Ca3Mg3In2Ga in P-62m, (10-10)-oriented surface, film 13.7 angstroms in thickness | DFT (PBEsol) | E_surf 0.91 J/m^2
ScAl2N3 in P3m1 | DFT-LDA | theoretical maximum bandgap in the neighbourhood of the Fermi energy 2.897 eV | theoretical HOMO-LUMO gap 2.897 eV
ordered Sn0.25Si0.75 in P3m1 | DFT-LDA | DOS near EF (about ±0.4 eV) 0.121 states/eV per atom
purple plague (AuAl2), substitutional vanadium on the Au site, 1 in every 8 substituted | r2SCAN meta-GGA | lattice parameter a 6.023 Å | avg. dopant–NN distance (8 neighbors) 2.552 Å | relative change in mean atomic volume 0.781 %
TaNbMo2 in Cmm2, (010) surface, 6.9 Å film | BEEF-vdW | vacuum work function 4.84 eV
CaFeC in P4/nmm, (100)-oriented surface, film 12.0 angstroms in thickness | optB86b-vdW | vacuum work function 3.54 eV
Ti2InN in P63/mmc, point defect Br(N), 1 in every 8 substituted | MACE-MPA-0 (machine-learned potential) | ΔE_sub 5.66 eV
TiMo in Pmmn | BLYP | DOS near EF (about ±0.2 eV) 0.989 states/eV per atom
Cd2HgTe3 in Pmn21, (100) surface, 9.2 Å film | SevenNet-l3i5 (machine-learned potential) | E_surf 0.14 J/m^2
Hf3Ta3ZrV2 in R3 | DFT (PBEsol) | optical reflectance for 589 nm light 58.13 % | refractive index at 589 nm 2.635 | k (589 nm) 3.458 | refractive index at 193 nm 1.194 | k (193 nm) 2.579
LaZnGe in I-4m2 | DFT (PBEsol) | mass density 6.872 g/cm3 | mean NN distance 2.707 Å | average bond length from Ge to its 3 closest atoms 2.467 Å
ordered Cd0.2Hg0.8Te in Cm, point defect Al(Hg) (site 2 of 2), 1 in every 12 substituted | r2SCAN meta-GGA | theoretical HOMO-LUMO gap 0.000 eV
Ba2Ti5O9 in P4/mmm, point defect V(O)^{0} (site 1 of 4), 32 atoms per supercell, pure elements as reference | r2SCAN+D3(BJ)-ATM | ΔEf 7.15 eV
TiMo4S8Se2, two-dimensional crystal | DFT-LDA (remark: doubtful) | electron affinity χ 5.83 eV
Nb5Ge in Cmmm, (010)-oriented surface, film 6.8 angstroms in thickness | r2SCAN meta-GGA | E_surf 2.69 J/m^2
La3CoBi in R-3m, point defect In(Bi), 1 in every 7 substituted | r2SCAN+SOC (remark: doubtful: it includes the strain energy of another functional's geometry) | ΔE_sub 0.71 eV
USbSe in P4/nmm, (100) surface, 6.1 Å film | DFT (PBEsol) (remark: doubtful: differences from other cells or methods may come from unequal k-meshes, smearings or other settings) | largest local magnetic moment (spin contribution) 2.154 μ_B
SrCo3Ge2 in P6/mmm, Pd substituting for Co, 1 in 18 | HSE06 hybrid DFT | DOS near EF (about ±0.4 eV) 0.315 states/eV per atom
Ta4FeZn in P4/mcc, point defect Fe(Zn)^{0}, 24 atoms per supercell, pure elements as reference | r2SCAN meta-GGA | ΔEf 0.49 eV
CuBSSe in Cc, point defect Br(S), 1 in every 10 substituted | DD-PBE0 | theoretical maximum bandgap in the neighbourhood of the Fermi energy 0.948 eV | theoretical HOMO-LUMO gap 0.860 eV | total magnetic moment per cell 1 μ_B | largest local magnetic moment (spin contribution) 0.219 μ_B
ordered CdSe0.625Te0.375 in P3m1, point defect V(Cd)^{0} (site 2 of 8), simulation box of 48 atoms | r2SCAN+rVV10 (remark: doubtful) | total magnetic moment per cell 0.223 μ_B | largest local magnetic moment (spin contribution) 0.082 μ_B
Fe3Al in Fm-3m | PBEsol+DMFT | largest screened d-shell local moment in the paramagnetic phase 2.295 μ_B | highest instantaneous on-site magnetic moment of the d electrons 2.597 μ_B
SrPdAg4 in F-43m, point defect Pd(Ag)^{0}, 24 atoms per supercell, pure elements as reference | DFT (PBEsol) | ΔEf -0.31 eV
GaSi3C3N in Pm, point defect P(C) (site 2 of 3), 1 in every 12 substituted | DFT-LDA | theoretical maximum bandgap in the neighbourhood of the Fermi energy 2.386 eV | theoretical HOMO-LUMO gap 0.000 eV
Fe2IrAl3 in P4/mmm, (110)-oriented surface, film 8.2 angstroms in thickness | MACE-MPA-0 (machine-learned potential) | E_surf 1.79 J/m^2
Co2AgAl4 in R3m, (11-20)-oriented surface, film 5.6 angstroms in thickness | DFT (PBEsol) | mean NN distance 2.440 Å | film thickness (nucleus to nucleus) 4.396 Å | minimum interatomic distance 2.304 Å
ScHf2Cu9 in C2/m, point defect Au(Cu) (site 3 of 3), 1 in every 27 substituted | PET-MAD-S 1.6 (machine-learned potential) | ΔE_sub -0.30 eV
SrRh2Ga2 in I4/mmm, neutral Sr vacancy, 25-atom cell, from the pure elements | HSE06 hybrid DFT (remark: doubtful: it includes the strain energy of another functional's geometry) | ΔEf 3.75 eV
Zr4Co in Ibam, (010)-oriented surface, film 18.9 angstroms in thickness | N12 (remark: doubtful: it includes the strain energy of another functional's geometry) | E_surf 1.63 J/m^2
Sr8Ca in I4/mmm, (001)-oriented surface, film 11.8 angstroms in thickness | BLYP | DOS near EF (about ±0.2 eV) 1.310 states/eV per atom
ordered HfS0.5Se1.5 in P2/m | rVV10 | atomic volume 25.1 Å3/atom
CrGaSe3 in P21/m, two-dimensional crystal, 1L | HSE06 hybrid DFT | electron affinity χ 4.49 eV